Computed values

| formula | case | theory | remark | result |
|---|---|---|---|---|
| amorphous Ga-Zn-O with Ga:Zn = 1:5 | O atom (bonded to 1 Ga and 2 Zn; 2.95 Å from the defect) at an O vacancy (charge 0; the missing O was bonded to 1 Ga and 3 Zn; nearest metals Ga at 1.6 Å, Zn at 1.7 Å, Zn at 2.6 Å, Zn at 2.8 Å and Ga at 3.2 Å) | LAK on r2SCAN geometries | such values missed their lab check; a learned potential made the glass | oxygen-17 quadrupolar coupling C_Q 4.15 MHz |
| N2_ads → 2 N_ads on Ir(111) (NH precoverage = 7.8 nm⁻²) | A = 1.03 nm² | r2SCAN+rVV10//rev-vdW-DF2 | the same calculation in rev-vdW-DF2 missed its lab check on clean surfaces' barriers; the layer has a lower arrangement that the search missed; the layer rearranges into a higher form than its reference, and a lower one may exist | transition-state energy relative to the separately adsorbed products 2.08 eV; transition-state energy relative to the gas-phase reactant 3.06 eV; transition-state destabilization relative to the clean surface, both energies referenced to the gas (positive = less stable) 1.26 eV |
| (110)-oriented silicon passivated with one hydrogen atom on each topmost atom | ordered monolayer of the alkyne C12H5F17 (Si-H* + R-C≡CH → Si-CH=CHR*, R = 1H,1H,2H,2H-perfluorodecyl), 3.19 molecules/nm², 2 per cell | BEEF-vdW on rev-vdW-DF2 geometries | this kind of calculation missed its lab check; such changes were mostly too negative | work function change upon coating (vacuum level shift, no band bending) 0.30 eV |
| pristine Ni(100) surface | etch step CF4(g) → CF3 (on 3 Ni) + F (on 2 Ni) (CF4 breaking its C-F bond), cell area 0.96 nm² | r2SCAN+rVV10 | not checked against measurements | adsorption energy before reaction (negative if bound) -0.22 eV; reaction energy ΔEr from the isolated reactants to the product -1.33 eV |
| the product complex of the gas-phase protolysis TiHBr3 + H2 → TiH2Br2 + HBr | singlet | PBE0-D3(BJ)//ωB97X-D3(BJ) | not checked against measurements | enthalpy relative to the separated reactants at 298 K 158.0 kJ mol⁻¹ |
| hydroxylated anatase TiO2(001) slab with 4.7 terminally bound OH per nm² of surface | I atom (bonded to Hf, and to Ti of the surface; one of 3 alike) of intact adsorbed HfI4, adsorption density 0.78 nm⁻² | r2SCAN ΔSCF on r2SCAN+rVV10 geometries | its lab check passed, but had no case like this; the real surface's full reconstruction is left out | I 3d5/2 BE (vs. E_vac of the adsorbate-free surface, one-point calibration to experiment) 624.73 eV |
| amorphous Ga-Zn-O with Ga:Zn = 1:1 | Ga atom (bonded to 4 O; 3.31 Å from the defect) at an O vacancy (charge +2; the missing O was bonded to 2 Ga and 1 Zn; nearest metals Zn at 1.5 Å, Ga at 2.1 Å, Ga at 2.9 Å, Zn at 3.1 Å and Ga at 3.3 Å) | r2SCAN meta-GGA | not checked against measurements; a learned potential made the glass; includes a lasting rearrangement of the glass; without the cell's charged background, about 0.2 eV higher per unit of positive charge; with the core hole its sign may differ | Ga 1s BE shift (initial state only) vs. mean Ga BE of the defect-free film -0.32 eV; Ga 1s BE shift (initial state only, same atom, defective minus pristine) -0.15 eV |
| an extra Ir atom in porous organosilicate glass (SiCOH) with two methyl groups to three Si | charge +1, mean over cells' lowest sites | r2SCAN meta-GGA | this method missed its lab check; the glass is a bond-switching model | nearest-neighbour distance from Ir 1.55 angstrom |